First-principles data

Within r2SCAN ΔSCF on HSE06 geometries, a Hf atom (bonded to 7 O at 1.93 to 2.26 Å; 2.7 Å from the defect's centre; 1.3 Å into the orthorhombic Hf0.5Zr0.5O2 from the interface) at interstitial H (charge +1; 4.0 Å into the orthorhombic Hf0.5Zr0.5O2 from the interface) in a stack of amorphous SiO₂ with an orthorhombic Hf₀.₅Zr₀.₅O₂(100) overlayer (remark: atoms' shifts narrowly missed their lab check; one small model of the interface; the alloy is an ordered stand-in; the frozen core made Hf's shifts 21% too large in test molecules) is found to have a Hf 4f binding energy shift with respect to the same atom without the defect of 0.24 eV. Within PBE0-D3(BJ) on r2SCAN+rVV10 geometries, the reaction Si-C + NH3 → Si-NH2 + H-C of one molecule with one Si-C bond in CH₂-bridged OSG (SiCOH) with CH₂ at 25% of the bridging sites (modeled as Si₃₂C₁₆O₄₈H₃₂) (scission of one 1.84 Å bond chosen for its low-energy product, with 3 O and 1 C around the attacked silicon and 2 H and 2 Si around the leaving carbon, whose other bonds lie 106°, 111° and 117° from it) (remark: the same calculation in r2SCAN+rVV10 missed its lab check on reaction energies; the glass is a bond-switching model) is found to have a ΔrE relative to the infinitely separated molecule and glass, negative if exoergic of -0.67 eV.